Simulation summary

crystal & symmetry & system & functional & result \\
\hline
tetragonal NaAuZn$_{2}$Sn & I4mm & on the lattice of SrAuZn2Sn & r²SCAN & average DOS within approximately ±0.2 eV of the Fermi level 0.361 states/eV per atom \\
tetragonal Ca$_{2}$LaY & P4mm & - & GGA-PBEsol & average DOS within approximately ±0.2 eV of the Fermi level 1.343 states/eV per atom; average band velocity magnitude at E$_{F}$ 1.854 10⁵ m/s; G$_{VRH}$ 13.32 GPa; isotropic Young's modulus in the Voigt–Reuss–Hill (VRH) scheme 33.86 GPa; elastic stiffness constant C$_{11}$ 47.65 GPa; elastic stiffness constant C$_{12}$ 5.63 GPa \\
Ti4GaGeN2 & P-6m2 & - & SOGGA11 & average DOS within approximately ±0.2 eV of the Fermi level 0.546 states/eV per atom \\
tetragonal GeSi$_{6}$C & P$\bar{4}$2m & on the lattice of SnSi6C & LDA & average DOS within approximately ±0.2 eV of the Fermi level 0.070 states/eV per atom \\
TaCoSi & Cmcm & - & r2SCAN+rVV10 & average DOS within approximately ±0.2 eV of the Fermi level 0.535 states/eV per atom \\
Y2S & P4/nmm & - & LAK & average DOS within approximately ±0.2 eV of the Fermi level 0.640 states/eV per atom \\
TaTiW & Imma & on the lattice of ZrTiW & vdW-DF3-opt2 & average DOS within approximately ±0.2 eV of the Fermi level 0.996 states/eV per atom \\
trigonal GaB$_{2}$NSb$_{2}$ & P3m1 & on the lattice of GaB2NAs2 & GGA-PBEsol & average DOS within approximately ±0.2 eV of the Fermi level 0.122 states/eV per atom \\
Ca2Rh & I4/mcm & - & HSE & average DOS within approximately ±0.2 eV of the Fermi level 0.457 states/eV per atom \\
tetragonal MgZrCd & P4/nmm & - & r2SCAN+SOC & average DOS within approximately ±0.2 eV of the Fermi level 0.552 states/eV per atom \\
tetragonal Zr$_{2}$NbIn & P4/mmm & - & LDA & average DOS within approximately ±0.2 eV of the Fermi level 0.980 states/eV per atom; average band velocity magnitude at E$_{F}$ 3.497 10⁵ m/s \\
orthorhombic NbMo & Imma & - & r²SCAN & average DOS within approximately ±0.2 eV of the Fermi level 0.582 states/eV per atom; average band velocity magnitude at E$_{F}$ 6.793 10⁵ m/s; direction-averaged Drude plasma frequency 7.219 eV; orientation-averaged ρλ product 7.938 10⁻¹⁶ Ω m² \\
EuGe2-type BaSi$_{2}$ & - & at 2 GPa & PBEsol+SOC & average DOS within approximately ±0.2 eV of the Fermi level 0.352 states/eV per atom \\
MgCu2Zn2O5 & R3m & - & HSE & average DOS within approximately ±0.2 eV of the Fermi level 0.270 states/eV per atom \\
tetragonal RuPdP & P4/nmm & - & optB86b-vdW & average DOS within approximately ±0.2 eV of the Fermi level 0.691 states/eV per atom \\
tetragonal VPd$_{2}$Au & P4/mmm & -1.5% uniaxial strain along [100] & r²SCAN & average DOS within approximately ±0.2 eV of the Fermi level 0.827 states/eV per atom; average band velocity magnitude at E$_{F}$ 4.382 10⁵ m/s; axial stress under uniaxial loading (tensile positive) -3.840 GPa \\
tetragonal NbMo$_{3}$ & P4/mmm & - & rSCAN & average DOS within approximately ±0.2 eV of the Fermi level 0.518 states/eV per atom \\
MnWB4 & Immm & - & LDA & average DOS within approximately ±0.2 eV of the Fermi level 0.527 states/eV per atom; near-E$_{F}$ spin polarization 10.03 %; max. atomic spin moment m$_{s}$ 1.872 μB \\
cubic RuCoAl$_{2}$ & Fm$\bar{3}$m & - & r²SCAN & average DOS within approximately ±0.2 eV of the Fermi level 0.411 states/eV per atom; average band velocity magnitude at E$_{F}$ 5.895 10⁵ m/s; direction-averaged Drude plasma frequency 5.943 eV; orientation-averaged ρλ product 10.46 10⁻¹⁶ Ω m² \\
CuAl6Si2 & P-62m & - & rSCAN & average DOS within approximately ±0.2 eV of the Fermi level 0.348 states/eV per atom \\
trigonal ordered ZrS$_{0.5}$Se$_{0.5}$Te & P3m1 & +1.6% uniaxial strain along [11-20] & optB88-vdW & average DOS within approximately ±0.2 eV of the Fermi level 0.522 states/eV per atom; strain energy 1.138 meV/atom; axial stress under uniaxial loading (tensile positive) 0.967 GPa \\
hexagonal PdRuGe & P6$_{3}$/mmc & - & r2SCAN+D3(BJ)-ATM & average DOS within approximately ±0.2 eV of the Fermi level 0.723 states/eV per atom \\
orthorhombic PdSbAs & Pmn2$_{1}$ & -0.8% biaxial strain in the (001) plane & r2SCAN-L & average DOS within approximately ±0.2 eV of the Fermi level 0.411 states/eV per atom; strain energy 1.633 meV/atom; average of the two in-plane principal stresses (tension taken as positive) -1.473 GPa \\
orthorhombic Zr$_{2}$AuGa & Pmm2 & - & HSE12s+SOC & average DOS within approximately ±0.2 eV of the Fermi level 0.538 states/eV per atom; average band velocity magnitude at E$_{F}$ 3.893 10⁵ m/s \\